Compound, Space group, Functional, Result
In2NpBr4Cl2, C2/m, r2SCAN+rVV10, on-site magnetic moment m_Np 2.87 Bohr magnetons
monoclinic Ba2CuO7Si2, -, r2SCAN, energy separation to the next valence band of the same spin 0.00 eV
Cu3Y2, Cmcm, r2SCAN, unscreened Drude plasma frequency ħω_p 3.86 eV; smallest eigenvalue of the unscreened plasma frequency tensor 3.01 eV; lowest-energy plasmon 12.64 eV; plasmonic quality factor −ε1/ε2 at 633 nm 1.3; total solar absorptance of an opaque surface 31 %; daylight transmittance of a 10 nm film 44 %
Al3As2CuSe2, P-4m2, r2SCAN, energy separation ΔE to the next valence band 0.00 eV
cubic Laves phase Al2Ho, -, r2SCAN, atomic volume 19.8 Å³ per atom
Ni2SbTi2, P4/mbm, r2SCAN, "ε″ (interband, 3 eV) 17; ε″ (interband, 5 eV) 9.2"
MgMn3Pt12, P4/mmm, r2SCAN, mean net atomic charge of Mg from Bader analysis 1.66 e; mean net atomic charge of Mn from Bader analysis 1.13 e; mean net atomic charge of Pt from Bader analysis -0.42 e
EuMnOsP2, I-4m2, r2SCAN, Mn quadrupolar coupling magnitude 25.5 MHz; highest-frequency Mn NQR line 7.59 MHz; zz component of the P electric-field-gradient tensor in its principal axis system -1.27 ×10²¹ V/m²; asymmetry parameter of the electric field gradient at P 0.97
C3La2MoW, Cm, r2SCAN, zz component of the W electric-field-gradient tensor in its principal axis system -47.9 ×10²¹ V/m²; asymmetry parameter of the electric field gradient at W 0.33; zz component of the Mo electric-field-gradient tensor in its principal axis system -19.0 ×10²¹ V/m²; asymmetry parameter of the electric field gradient at Mo 0.34; Mo quadrupolar coupling magnitude 10.1 MHz; highest-frequency Mo NQR line 2.97 MHz
BaLi2Se4Sn, I-42m, r2SCAN+rVV10, convex hull distance ΔE_hull 0.0 meV atom⁻¹; E_coh per atom 3.83 eV/atom; calculated density 4.54 g/cm3; SOC-corrected formation energy -1.364 eV/atom
ordered Hf1.5Ti0.5Cu, P4mm, r2SCAN, Fermi-level density of states g(EF) in the presence of SOC 0.47 per eV per atom; atomization energy per atom with SOC 5.22 eV/atom
AlCl6Sc, C2, r2SCAN+rVV10, electron effective mass m* (in-plane) 4.5 mₑ; density of states effective mass for electrons 11 mₑ; electron effective density of states (Nc) at 300 K 8.8e+20 cm^-3; energy offset of the second conduction band from the first 0.11 eV; hole effective mass 2.4 mₑ; hole mass mh along the layers 3.9 mₑ
RaLaMgRuO6, I-4, r2SCAN shifted to the HSE06 gap, n∞ 2.31; electronic dielectric constant 5.35; RI at 589 nm 2.47; Δn (long-wavelength limit) 0.020; optical birefringence at 589 nm 0.042; threshold energy for direct absorption of 1 per micrometer 2.71 eV
Al4Mg5Zn4, I4/m, r2SCAN, stiffness coefficient c11 91.7 GPa; stiffness coefficient c12 33.7 GPa; stiffness coefficient c13 55.4 GPa; stiffness coefficient c33 86.6 GPa; stiffness coefficient c44 30.2 GPa; stiffness coefficient c66 25.2 GPa
BBiF10Sr, P21/c, r2SCAN, stiffness coefficient c44 20.8 GPa; stiffness coefficient c55 9.9 GPa; stiffness coefficient c66 10.1 GPa; stiffness coefficient c15 2.5 GPa; stiffness coefficient c25 0.7 GPa; stiffness coefficient c35 1.1 GPa
Ge7F16, Cc, r2SCAN+rVV10, atomic volume 14.3 Å³ per atom
As2U, Pnma, r2SCAN, plasma frequency ωp 1.27 eV; root-mean-square Fermi velocity 2.08 ×10⁵ m/s; ρ·λ 71.9 ×10⁻¹⁶ Ω m²; min. plasma freq. 1.08 eV; maximum plasma frequency 1.47 eV; ρλ along the most favorable axis 59.4 ×10⁻¹⁶ Ω m²
O5SSn2, P-421c, r2SCAN shifted to the HSE06 gap, threshold energy for direct absorption of 1 per micrometer 4.67 eV; calculated optical absorption onset relative to Eg 0.09 eV; threshold energy for direct absorption of 10 per micrometer 4.81 eV; direct optical absorption coefficient α at λ = 589 nm 0.00 per μm; theoretical maximum power conversion efficiency of a 0.5 μm thick solar cell from direct absorption 0.0 %
In3ZnZr12, P4/mmm, r2SCAN, DOS at the Fermi level 0.86 per eV per atom
RbLiCuF6, Imma, r2SCAN, convex hull distance ΔE_hull 58 meV atom⁻¹; E_coh per atom 3.42 eV/atom; calculated density 3.63 g/cm3
F6MgSn, Fm-3m, r2SCAN + spin-orbit coupling, valence-band ΔSO 0.033 eV; valence-band spin-splitting energy 0.00 meV; spin-splitting parameter α of the valence band 0.00 eV Å; spin-orbit-induced spin splitting in the conduction band 0.00 meV; linear spin-splitting coefficient of the conduction band 0.00 eV Å
NpRbSeTe, R3m, r2SCAN+rVV10, mean Rb Bader volume 29.5 Å3; mean Np Bader volume 23.5 Å3; mean Te Bader volume 48.0 Å3; mean Se Bader volume 39.7 Å3
SSeTi, R3m, r2SCAN+rVV10, "interband absorption edge 0.37 eV; plasmonic quality factor −ε1/ε2 at 633 nm 0.11; total solar absorptance of an opaque surface 59 %; daylight transmittance of a 10 nm film 52 %; width of the hyperbolic frequency range 0.00 eV; mean ε2 over 800–2500 nm (interband only, no Drude term) 11"
GaZr3, Pm-3n, r2SCAN, optical absorption per unit volume of a small spherical particle in water between 400 and 700 nm 15 μm²/μm³; optical absorption per unit volume of a small spherical particle in water between 700 and 1350 nm 4.0 μm²/μm³
Al11CuLa, C2/m, r2SCAN, orbital-resolved DOS at EF for La 5d (eV⁻¹ per La atom) 0.69; orbital-resolved DOS at EF for La 4f (eV⁻¹ per La atom) 0.16; orbital-resolved DOS at EF for Cu 3d (eV⁻¹ per Cu atom) 0.12; orbital-resolved DOS at EF for Al 3p (eV⁻¹ per Al atom) 0.26
MgMnSn4, I4/mcm, r2SCAN, DOS at the Fermi level 0.45 per eV per atom
Ba2Ge12O27Sr, C2, r2SCAN, bulk modulus divided by modulus of rigidity 2.11; longitudinal sound velocity 5.67 km s⁻¹; transverse elastic wave velocity vt 3.06 km s⁻¹; average elastic wave velocity vm 3.41 km s⁻¹; Debye characteristic temperature 431 K; minimal lattice thermal conductivity (k_min) 1.2 W/(m·K)
La3Co2B2N3, I4/mmm, r2SCAN, number of 5d electrons per lanthanum atom in filled states 1.6; EF-referenced center of mass of the occupied La 5d partial DOS -2.71 eV; number of 4f electrons per lanthanum atom in filled states 0.2; EF-referenced center of mass of the occupied La 4f partial DOS -2.07 eV; number of 3d electrons per cobalt atom in filled states 7.9; EF-referenced center of mass of the occupied Co 3d partial DOS -1.42 eV
Ag4Zn3, I4/mmm, r2SCAN, E_f -0.03 eV/atom
SrCuGa3, Cmcm, r2SCAN, bulk elastic modulus 66 GPa
AgCsI8In2, P-3, r2SCAN+rVV10, zz component of the In electric-field-gradient tensor in its principal axis system -0.38 ×10²¹ V/m²; asymmetry parameter of the electric field gradient at In 0.00; In quadrupolar coupling magnitude 7.09 MHz; highest-frequency In NQR line 1.18 MHz
monoclinic Cr3Te4, -, r2SCAN+rVV10, bulk resistivity times mean free path along the axis where the product is largest 63.6 ×10⁻¹⁶ Ω m²; degree of transport spin polarisation 99 %